Calculated properties

| Formula | Space group | System | Functional | Remark | WF [eV] |
|---|---|---|---|---|---|
| NiCo2Si6 (11-20) | P-3m1 | 7.5 Å film | DFT-LDA | - | 5.23 |
| GeBi2Se2Te2 | R3m | 2D sheet, 2 layers | DFT (PBE) | doubtful | 5.87 |